{"formula": "hcp Hf", "sg": "P63/mmc", "xc": "DFT (PBEsol)", "out-of-plane (c-axis) ρλ product [10⁻¹⁶ Ω m²]": 11.30}
{"formula": "MgCdO2", "sg": "P-4m2", "xc": "DFT (PBEsol)", "ΔE_f [eV per atom]": -1.84}
{"formula": "GaInAsSb", "sg": "R3m", "xc": "DFT (PBEsol)", "ΔE_f [eV per atom]": -0.16}
{"formula": "PtS2", "case": "sheet", "xc": "PBE+D3(BJ)", "E_vac − E_VBM [eV]": 6.34}